{"compound": "Mg-doped polar orthorhombic HfO2 (Pca2₁) with Mg on 9.38% of cation sites and charge-compensating vacancies on 4.69% of O sites", "system": "stress-free, one quasi-random Hf29Mg3O61 cell", "method": "LDA", "orientationally averaged static dielectric constant, clamped cell": 24.9, "static dielectric constant along the long a axis at fixed strain": 20.3, "b-axis static k value at fixed strain": 23.9, "static dielectric tensor component ε33 at fixed strain, with 3 along the polar axis c": 30.5}
{"compound": "ytterbium-doped tetragonal HfO2 (space group P42/nmc) with Yb on 6.25% of its cation sites and compensating vacancies on 1.56% of its O sites", "system": "stress-free, one quasi-random Hf30Yb2O63 cell", "method": "HSE06", "remark": "the same calculation in r2SCAN+rVV10 missed its lab check; the tetragonal cell is distorted, and is tetragonal only on average; functionals disagree widely", "orientationally averaged static dielectric constant, clamped cell": 35.4, "smallest principal static relative permittivity, strain-clamped": 20.3, "intermediate principal component of the static permittivity tensor (clamped)": 37.3, "highest principal component of the static clamped-strain permittivity": 48.6}
{"compound": "polar orthorhombic (Pca21) ZrO2 with C on 3.12% of the cation sites", "system": "stress-free, one quasi-random Zr31CO64 cell", "method": "r2SCAN", "orientationally averaged static dielectric constant, clamped cell": 25.0, "static dielectric constant along the long a axis at fixed strain": 21.5, "b-axis static k value at fixed strain": 25.9, "static dielectric tensor component ε33 at fixed strain, with 3 along the polar axis c": 27.6}
{"compound": "Hf0.5Zr0.5O2 in the monoclinic P21/c phase with cation-site fractions of 12.5% La and 6.25% Ge and a compensating O-site vacancy fraction of 3.12%", "system": "stress-free, one quasi-random Hf13Zr13La4Ge2O62 cell", "method": "HSE06", "orientationally averaged static dielectric constant, clamped cell": 20.0, "smallest principal static relative permittivity, strain-clamped": 17.3, "intermediate principal component of the static permittivity tensor (clamped)": 20.8, "highest principal component of the static clamped-strain permittivity": 21.8}
{"compound": "perovskite SrTiO3 with 1 Ti replaced by Zr in a supercell of 4 formula units", "system": "(001) film clamped to the lattice of SrVO3, space group P4, pseudocubic axes a ≤ b, single domain at 0 K and fixed strain", "method": "PBEsol", "remark": "the same calculation in r2SCAN+rVV10 missed its lab check; for one orientation of the dopants; the cell is polar, so this may be a frozen ferroelectric's response; omits the quantum motion that keeps real SrTiO3 non-polar", "avg. static dielectric constant κ": 58.3, "static out-of-plane permittivity": 43.5, "a-axis static dielectric constant": 65.7, "static κ along the b axis": 65.7, "static dielectric tensor component εcc": 43.5}
{"compound": "polar orthorhombic (Pca21) Hf0.5Zr0.5O2 with Se on 3.12% of the anion sites", "system": "stress-free, one quasi-random Hf16Zr16O62Se2 cell", "method": "PBEsol", "orientationally averaged static dielectric constant, clamped cell": 26.7, "static dielectric constant along the long a axis at fixed strain": 23.2, "b-axis static k value at fixed strain": 27.7, "static dielectric tensor component ε33 at fixed strain, with 3 along the polar axis c": 29.3}
{"compound": "ferroelectric orthorhombic (Pca2_1) ZrO2 with 3.12% uncompensated oxygen vacancies (per O site)", "system": "(111) film at 0% biaxial strain, Zr32O62 cell", "method": "r2SCAN+rVV10", "remark": "not checked against measurements", "orientationally averaged static dielectric constant, clamped cell": 25.0, "film k value (static, out-of-plane, fixed strain)": 25.2, "mean optical dielectric constant": 5.51, "static dielectric constant along the long a axis at fixed strain": 21.8, "b-axis static k value at fixed strain": 26.6, "static dielectric tensor component ε33 at fixed strain, with 3 along the polar axis c": 26.5}
{"compound": "V/N co-substituted tetragonal HfO2 of space group P42/nmc, with V on 6.25% of cation sites and N on 3.12% of anion sites", "system": "stress-free, one quasi-random Hf30V2O62N2 cell", "method": "r2SCAN+rVV10", "remark": "this method missed its lab check; the tetragonal cell is distorted, and is tetragonal only on average; functionals disagree widely", "orientationally averaged static dielectric constant, clamped cell": 146.5, "smallest principal static relative permittivity, strain-clamped": 20.9, "intermediate principal component of the static permittivity tensor (clamped)": 51.3, "highest principal component of the static clamped-strain permittivity": 367.3}
{"compound": "P21/c HfO2 with 6.25% of the cations replaced by La, charge-balanced by O vacancies at 1.56% site concentration", "system": "clamped to the polar phase's (001) plane at +2% biaxial strain, in its own lowest orientation, one quasi-random Hf30La2O63 cell", "method": "LDA", "remark": "not checked against measurements", "orientationally averaged static dielectric constant, clamped cell": 18.3, "static permittivity normal to the film at fixed strain, with its long axis in the film's plane and its twofold axis in the film's plane": 20.9, "mean optical dielectric constant": 4.95, "smallest principal static relative permittivity, strain-clamped": 15.4, "intermediate principal component of the static permittivity tensor (clamped)": 18.4, "highest principal component of the static clamped-strain permittivity": 20.9}
{"compound": "La:Hf0.5Zr0.5O2, monoclinic P21/c, with La on 6.25% of cation sites, compensating V_O on 1.56% and uncompensated V_O on 3.12% of O sites", "system": "stress-free, one quasi-random Hf15Zr15La2O61 cell", "method": "r2SCAN", "remark": "not checked against measurements", "orientationally averaged static dielectric constant, clamped cell": 20.1, "mean optical dielectric constant": 5.24, "smallest principal static relative permittivity, strain-clamped": 16.7, "intermediate principal component of the static permittivity tensor (clamped)": 20.8, "highest principal component of the static clamped-strain permittivity": 22.9}
{"compound": "Hf0.5Zr0.5O2:Ce (Pca2₁, Ce on 25% of cation sites)", "system": "stress-free, one quasi-random Hf12Zr12Ce8O64 cell", "method": "r2SCAN+rVV10", "orientationally averaged static dielectric constant, clamped cell": 29.5, "static dielectric constant along the long a axis at fixed strain": 24.1, "b-axis static k value at fixed strain": 29.0, "static dielectric tensor component ε33 at fixed strain, with 3 along the polar axis c": 35.4}
{"compound": "P21/c Hf0.5Zr0.5O2 with 3.12% of the cations replaced by Ba, charge-balanced by O vacancies at 1.56% site concentration", "system": "clamped to the polar phase's (001) plane at -3% biaxial strain, in its own lowest orientation, one quasi-random Zr16Hf15BaO63 cell", "method": "PBEsol", "remark": "not checked against measurements", "orientationally averaged static dielectric constant, clamped cell": 18.6, "static εzz at fixed strain, z along the film normal, the long axis along z and the twofold axis normal to z": 16.3, "mean optical dielectric constant": 5.18, "smallest principal static relative permittivity, strain-clamped": 15.9, "intermediate principal component of the static permittivity tensor (clamped)": 19.6, "highest principal component of the static clamped-strain permittivity": 20.3}
{"compound": "polar orthorhombic (Pca21) Hf0.25Zr0.75O2 with Ge on 3.12% of the cation sites", "system": "stress-free, one quasi-random Zr24Hf7GeO64 cell", "method": "PBEsol", "orientationally averaged static dielectric constant, clamped cell": 25.7, "static dielectric constant along the long a axis at fixed strain": 21.7, "b-axis static k value at fixed strain": 28.3, "static dielectric tensor component ε33 at fixed strain, with 3 along the polar axis c": 27.1}
{"compound": "monoclinic (P21/c) HfO2 with In on 12.5% of the cation sites and Nb on 12.5% of the cation sites", "system": "stress-free, one quasi-random Hf24In4Nb4O64 cell", "method": "r2SCAN", "orientationally averaged static dielectric constant, clamped cell": 19.4, "smallest principal static relative permittivity, strain-clamped": 15.6, "intermediate principal component of the static permittivity tensor (clamped)": 20.5, "highest principal component of the static clamped-strain permittivity": 22.1}
{"compound": "anatase TiO2 with 2 Sr for Ti and 2 O vacancies in 8 formula units", "system": "lowest arrangement found, stress-free, space group P-1, the ideal anatase cell's axes a ≤ b, single domain at 0 K and fixed strain", "method": "r2SCAN+rVV10 with PBEsol's Born charges and ε∞", "remark": "this method missed its lab check; the anatase cell is probably only metastable; the anatase cell is partly reconstructed", "avg. static dielectric constant κ": 14.8, "a-axis static dielectric constant": 15.0, "static κ along the b axis": 12.5, "static dielectric tensor component εcc": 16.8}
{"compound": "polar orthorhombic (Pca21) HfO2 with Al on 12.5% of the cation sites and compensating vacancies on 3.12% of the O sites, with the dopants filling adjacent cation planes in turn, normal to the polar phase's b axis", "system": "stress-free, Hf28Al4O62 cell", "method": "r2SCAN+rVV10", "orientationally averaged static dielectric constant, clamped cell": 21.7, "static dielectric constant along the long a axis at fixed strain": 20.6, "b-axis static k value at fixed strain": 20.6, "static dielectric tensor component ε33 at fixed strain, with 3 along the polar axis c": 24.0}
{"compound": "Hf0.5Zr0.5O2 in the monoclinic P21/c phase with cation-site fractions of 3.12% Gd and 3.12% Sc and a compensating O-site vacancy fraction of 1.56%", "system": "stress-free, one quasi-random Hf15Zr15GdScO63 cell", "method": "r2SCAN", "orientationally averaged static dielectric constant, clamped cell": 18.7, "smallest principal static relative permittivity, strain-clamped": 15.6, "intermediate principal component of the static permittivity tensor (clamped)": 19.5, "highest principal component of the static clamped-strain permittivity": 20.9}
{"compound": "monoclinic (P21/c) ZrO2 with Ta on 6.25% of the cation sites and N on 3.12% of the anion sites", "system": "stress-free, one quasi-random Zr30Ta2O62N2 cell", "method": "HSE06", "orientationally averaged static dielectric constant, clamped cell": 19.8, "smallest principal static relative permittivity, strain-clamped": 16.4, "intermediate principal component of the static permittivity tensor (clamped)": 21.1, "highest principal component of the static clamped-strain permittivity": 22.1}
{"compound": "perovskite SrTiO3 with 4 Sr replaced by Ca in a supercell of 8 formula units", "system": "one quasi-random cell, (110) film at 0% biaxial strain, space group Pm, pseudocubic axes a ≤ b, single domain at 0 K and fixed strain", "method": "LDA", "remark": "the same calculation in r2SCAN+rVV10 missed its lab check; the perovskite cell's tilts and polarity may come from its cation order; a very soft mode makes the permittivity uncertain normal to the film; for one orientation of the dopants; the cell is polar, so this may be a frozen ferroelectric's response; omits the quantum motion that keeps real SrTiO3 non-polar", "avg. static dielectric constant κ": 183, "static out-of-plane permittivity": 203, "a-axis static dielectric constant": 362, "static κ along the b axis": 45.7, "static dielectric tensor component εcc": 142}
{"compound": "Lu-doped polar orthorhombic ZrO2 (Pca2₁) with Lu on 6.25% of cation sites and charge-compensating vacancies on 1.56% of O sites", "system": "(001) film at 0% biaxial strain, one quasi-random Zr30Lu2O63 cell", "method": "r2SCAN+rVV10", "remark": "not checked against measurements", "orientationally averaged static dielectric constant, clamped cell": 24.8, "film k value (static, out-of-plane, fixed strain)": 27.4, "mean optical dielectric constant": 4.98, "static dielectric constant along the long a axis at fixed strain": 21.0, "b-axis static k value at fixed strain": 26.1, "static dielectric tensor component ε33 at fixed strain, with 3 along the polar axis c": 27.4}
{"compound": "8-formula-unit anatase TiO2 cell containing 1 Al_Ti and 1 Cl_O", "system": "lowest arrangement found, stress-free, space group P1, the ideal anatase cell's axes a ≤ b, single domain at 0 K and fixed strain", "method": "LDA", "remark": "the same calculation in r2SCAN+rVV10 missed its lab check; the cell is polar, so this may be a frozen ferroelectric's response", "avg. static dielectric constant κ": 42.7, "a-axis static dielectric constant": 37.9, "static κ along the b axis": 62.6, "static dielectric tensor component εcc": 27.6}
{"compound": "polar orthorhombic (Pca21) Hf0.5Zr0.5O2 with In on 12.5% of the cation sites and Ta on 12.5% of the cation sites", "system": "stress-free, one quasi-random Hf12Zr12In4Ta4O64 cell", "method": "PBEsol", "orientationally averaged static dielectric constant, clamped cell": 25.0, "static dielectric constant along the long a axis at fixed strain": 21.9, "b-axis static k value at fixed strain": 27.5, "static dielectric tensor component ε33 at fixed strain, with 3 along the polar axis c": 25.5}
{"compound": "monoclinic (P21/c) ZrO2 with Zn on 6.25% of the cation sites and compensating vacancies on 3.12% of the O sites", "system": "stress-free, one quasi-random Zr30Zn2O62 cell", "method": "PBEsol", "orientationally averaged static dielectric constant, clamped cell": 20.1, "smallest principal static relative permittivity, strain-clamped": 16.9, "intermediate principal component of the static permittivity tensor (clamped)": 21.1, "highest principal component of the static clamped-strain permittivity": 22.3}
{"compound": "P21/c ZrO2 with 6.25% of the cations replaced by Sc, charge-balanced by O vacancies at 1.56% site concentration", "system": "stress-free, one quasi-random Zr30Sc2O63 cell", "method": "r2SCAN", "orientationally averaged static dielectric constant, clamped cell": 19.7, "smallest principal static relative permittivity, strain-clamped": 16.7, "intermediate principal component of the static permittivity tensor (clamped)": 20.6, "highest principal component of the static clamped-strain permittivity": 21.9}
{"compound": "perovskite phase of SrSnO3", "system": "(001) film at +3% biaxial strain, space group Pnma, pseudocubic axes a ≤ b, single domain at 0 K and fixed strain", "method": "LDA", "remark": "not checked against measurements", "avg. static dielectric constant κ": 18.2, "static out-of-plane permittivity": 15.9, "a-axis static dielectric constant": 19.3, "static κ along the b axis": 19.3, "static dielectric tensor component εcc": 15.9}
{"compound": "HfO2:Ge (18.8 cat%) in the monoclinic P21/c phase", "system": "stress-free, one quasi-random Hf26Ge6O64 cell", "method": "LDA", "orientationally averaged static dielectric constant, clamped cell": 18.0, "smallest principal static relative permittivity, strain-clamped": 15.5, "intermediate principal component of the static permittivity tensor (clamped)": 18.2, "highest principal component of the static clamped-strain permittivity": 20.2}
{"compound": "anatase TiO2 with 1 Ba for Ti and 2 F for O in 16 formula units", "system": "lowest arrangement found, stress-free, space group P-4m2, the ideal anatase cell's axes a ≤ b, single domain at 0 K and fixed strain", "method": "PBEsol", "remark": "the same calculation in r2SCAN+rVV10 missed its lab check", "avg. static dielectric constant κ": 44.6, "a-axis static dielectric constant": 53.0, "static κ along the b axis": 53.0, "static dielectric tensor component εcc": 27.8}
{"compound": "ZrO2 in the monoclinic P21/c phase with cation-site fractions of 3.12% Al and 3.12% Sc and a compensating O-site vacancy fraction of 1.56%", "system": "stress-free, one quasi-random Zr30AlScO63 cell", "method": "HSE06", "orientationally averaged static dielectric constant, clamped cell": 19.2, "smallest principal static relative permittivity, strain-clamped": 16.6, "intermediate principal component of the static permittivity tensor (clamped)": 20.0, "highest principal component of the static clamped-strain permittivity": 20.9}
{"compound": "aluminum and phosphorus co-doped tetragonal-phase HfO2 (P42/nmc), at 6.25% and 6.25% of cation sites, respectively", "system": "stress-free, one quasi-random Hf28Al2P2O64 cell", "method": "HSE06", "remark": "the same calculation in r2SCAN+rVV10 missed its lab check; the tetragonal cell is distorted, and is tetragonal only on average", "orientationally averaged static dielectric constant, clamped cell": 26.6, "smallest principal static relative permittivity, strain-clamped": 19.4, "intermediate principal component of the static permittivity tensor (clamped)": 27.6, "highest principal component of the static clamped-strain permittivity": 32.9}
{"compound": "monoclinic (P21/c) HfO2 with Al on 6.25% of the cation sites and compensating vacancies on 1.56% of the O sites, with the dopants filling adjacent cation planes in turn, normal to the polar phase's b axis", "system": "stress-free, Hf30Al2O63 cell", "method": "r2SCAN+rVV10", "orientationally averaged static dielectric constant, clamped cell": 17.5, "smallest principal static relative permittivity, strain-clamped": 15.3, "intermediate principal component of the static permittivity tensor (clamped)": 17.9, "highest principal component of the static clamped-strain permittivity": 19.3}
{"compound": "In-doped polar orthorhombic HfO2 (Pca2₁) with In on 6.25% of cation sites and charge-compensating vacancies on 1.56% of O sites", "system": "stress-free, one quasi-random Hf30In2O63 cell", "method": "LDA", "orientationally averaged static dielectric constant, clamped cell": 20.8, "static dielectric constant along the long a axis at fixed strain": 18.6, "b-axis static k value at fixed strain": 22.6, "static dielectric tensor component ε33 at fixed strain, with 3 along the polar axis c": 21.3}
{"compound": "P21/c HfO2 with 6.25% of the cations replaced by Sr, charge-balanced by O vacancies at 3.12% site concentration", "system": "clamped to the polar phase's (111) plane at 0% biaxial strain, in its own lowest orientation, one quasi-random Hf30Sr2O62 cell", "method": "r2SCAN+rVV10", "remark": "not checked against measurements; the monoclinic phase is strongly distorted", "orientationally averaged static dielectric constant, clamped cell": 23.7, "εr,⊥ (static, clamped), long axis ~55° and twofold axis ~55° to the film's normal, normal within its acute angle": 20.1, "mean optical dielectric constant": 4.46, "smallest principal static relative permittivity, strain-clamped": 17.2, "intermediate principal component of the static permittivity tensor (clamped)": 21.8, "highest principal component of the static clamped-strain permittivity": 31.9}